Computed values

r2SCAN gives substitutional Mo on the vanadium site in Se1 V1 (Cmcm, #63) (1 in 16) a net spin moment of the cell of 1 μB and a largest spin moment on one atom of 2.494 μB.